ωB97M-V/SMD//B3LYP-D4 with no outer waters gives In(C2H6O2)(H2O)5³⁺ (aq) (octahedral, singlet, ligand bound by 1 alcohol OH, protonated at alcohol O and coordinated alcohol O; ligand, in any protonation state: ethylene glycol) a Wiberg bond order from In to the ligand's alcohol OH of 0.31, a lowest In–OH2 Wiberg bond index of 0.33 and a maximum In–OH₂ Wiberg bond index of 0.34.